[r2SCAN-D4//ωB97X-D3(BJ)] gas-phase dissociative ionization e⁻ + HfCpBr → HfCp + Br⁺ + 2 e⁻ (remark: not checked against measurements; a ground state's spin is unsure): thermochemical onset at 0 K = 16.74 eV
[r2SCAN-D4//ωB97X-D3(BJ)] reaction SiClBr(g) + e⁻ → SiCl⁻(g) + Br(g) (remark: not checked against measurements): thermochemical onset at 0 K = 2.41 eV
[r2SCAN-D4//ωB97X-D3(BJ)] formation of the CrO2H⁺/H⁻ ion pair (cation rearranged) in electron collisions with free CrO2H2 molecules (remark: not checked against measurements; the double hybrid and the other functionals disagree): thermochemical onset at 0 K = 9.39 eV
[PBE0-D3(BJ)//ωB97X-D3(BJ)] gas-phase dissociative electron attachment e⁻ + AlH(nPr) → AlH + nPr⁻ (remark: not checked against measurements): thermochemical onset at 0 K = 2.02 eV
[r2SCAN-D4//ωB97X-D3(BJ)] the gas-phase ion-pair formation e⁻ + SiH(NH2)3 → Si(NH2)3⁺ + H⁻ + e⁻ (remark: not checked against measurements): thermochemical onset at 0 K = 8.61 eV
[PBE0-D3(BJ)//ωB97X-D3(BJ)] the gas-phase dissociative ionization e⁻ + Mo(CO)5(CNMe) → Mo(CO)4(CNMe) + CO⁺ + 2 e⁻, CNMe: methyl isocyanide (remark: not checked against measurements): thermochemical onset at 0 K = 15.72 eV
[r2SCAN-D4//ωB97X-D3(BJ)] gas-phase dissociative electron attachment e⁻ + TaCl5(NMe3) → TaCl4(NMe3) + Cl⁻ (remark: not checked against measurements): thermochemical onset at 0 K = 0.11 eV
[r2SCAN-D4//ωB97X-D3(BJ)] the gas-phase dissociative ionization e⁻ + Ru(chd)(CO)2 → Ru(chd)(CO)⁺ + CO + 2 e⁻, chd: 1,3-cyclohexadiene (remark: not checked against measurements): thermochemical onset at 0 K = 8.92 eV
[B2GP-PLYP-D3(BJ)//ωB97X-D3(BJ)] gas-phase dissociative ionization e⁻ + HiPr-fmd → (CH3)2CHNHCHNC(CH3)2 + H⁺ + 2 e⁻, parent molecule: N,N'-diisopropylformamidine (remark: this method's mean absolute error is over its lab check's limit): thermochemical onset at 0 K = 17.17 eV
[r2SCAN-D4//ωB97X-D3(BJ)] the gas-phase dissociative electron attachment e⁻ + HfF3(NH2) → HfF2(NH2) + F⁻ (remark: not checked against measurements): thermochemical onset at 0 K = 3.58 eV
[ωB97M-V//ωB97X-D3(BJ)] gas-phase DEA channel Ge(NCO)4 + e⁻ → Ge(NCO)3 + NCO⁻ (remark: not checked against measurements): thermochemical onset at 0 K = 0.61 eV
[ωB97M-V//ωB97X-D3(BJ)] electron-impact cracking of H2Se gas to SeH⁺ + H + 2e⁻ (remark: not checked against measurements): thermochemical onset at 0 K = 13.03 eV
[PBE0-D3(BJ)//ωB97X-D3(BJ)] C2H3⁻ formation by dissociative electron capture in gaseous PH2(vinyl) with loss of neutral PH2 (remark: not checked against measurements): thermochemical onset at 0 K = 2.84 eV
[PBE0-D3(BJ)//ωB97X-D3(BJ)] loss of Cl⁻ from SiCl2(PH3) on gas-phase electron attachment to leave neutral SiCl(PH3) (remark: not checked against measurements): thermochemical onset at 0 K = 0.54 eV
[PBE0-D3(BJ)//ωB97X-D3(BJ)] the gas-phase dissociative ionization e⁻ + TaF4(OtBu) → TaF3(OtBu) + F⁺ + 2 e⁻ (remark: not checked against measurements): thermochemical onset at 0 K = 23.38 eV
[ωB97M-V//ωB97X-D3(BJ)] gas-phase dissociative electron attachment e⁻ + Htriaz → (CH3)2CHNHNNC(CH3)2⁻ + H, parent molecule: 1,3-diisopropyltriazene (remark: not checked against measurements): thermochemical onset at 0 K = 2.71 eV
[CCSD(T)//ωB97X-D3(BJ)] the gas-phase ion-pair formation e⁻ + TaClBr2 → TaBr2⁺ + Cl⁻ + e⁻ (remark: not checked against measurements; a ground state's spin is unsure): thermochemical onset at 0 K = 8.80 eV
[B2GP-PLYP-D3(BJ)//ωB97X-D3(BJ)] gas-phase dissociative ionization e⁻ + GaMe(NCO) → GaMe⁺ + NCO + 2 e⁻ (remark: not checked against measurements): thermochemical onset at 0 K = 10.80 eV
[r2SCAN-D4//ωB97X-D3(BJ)] gas-phase dissociative electron attachment e⁻ + MoMeF2 → MoMeF⁻ + F (remark: not checked against measurements; a ground state's spin is unsure): thermochemical onset at 0 K = 4.57 eV
[PBE0-D3(BJ)//ωB97X-D3(BJ)] OH⁺ + BCl2 + 2e⁻ fragmentation channel of gas-phase BCl2(OH) under electron impact (remark: not checked against measurements): thermochemical onset at 0 K = 19.08 eV
[ωB97M-V//ωB97X-D3(BJ)] gas-phase dissociative ionization e⁻ + nBuOH → CH2CH2OH + C2H5⁺ + 2 e⁻, parent molecule: 1-butanol: thermochemical onset at 0 K = 11.73 eV
[r2SCAN-D4//ωB97X-D3(BJ)] the gas-phase dissociative ionization e⁻ + MoF5(OH) → MoF4(OH) + F⁺ + 2 e⁻ (remark: not checked against measurements): thermochemical onset at 0 K = 21.45 eV
[CCSD(T)//ωB97X-D3(BJ)] gas-phase dissociative ionization e⁻ + AlCl2(SMe) → AlCl(SMe)⁺ + Cl + 2 e⁻ (remark: not checked against measurements): thermochemical onset at 0 K = 12.26 eV
[B2GP-PLYP-D3(BJ)//ωB97X-D3(BJ)] the gas-phase dissociative electron attachment e⁻ + SnCl2(NCMe) → SnCl(NCMe)⁻ (as loosely held pieces) + Cl, NCMe: acetonitrile (remark: not checked against measurements): thermochemical onset at 0 K = 2.74 eV